* cubic V2WFe intermetallic (space group Fm-3m): r²SCAN+SOC density of electronic states g(E) within roughly 0.2 eV on either side of the Fermi level 0.397 states/eV per atom
* oP10-FeB4, +3% uniaxial strain parallel to [010]: r2SCAN density of electronic states g(E) within roughly 0.2 eV on either side of the Fermi level 0.312 states/eV per atom, E(ε) − E(0) 13.37 meV atom⁻¹, σ_uniaxial (tensile > 0) 20.12 GPa
* tetragonal PdPt4Ni3 intermetallic (space group I4/mmm): MACE-MPA-0 (machine-learned potential) volume 14 Å³/atom
* orthorhombic Ni3CuAl4 intermetallic (space group Pmmm): PET-OMat-S (machine-learned potential) G_Hill 66.93 GPa, isotropic Young's modulus in the Voigt–Reuss–Hill (VRH) scheme 174.4 GPa, Poisson's ratio from the Hill-averaged bulk and shear moduli 0.303, polycrystalline longitudinal sound velocity 6.346 km/s, transverse sound velocity vt of the polycrystalline aggregate 3.375 km/s, Debye temperature (elastic) 486.7 K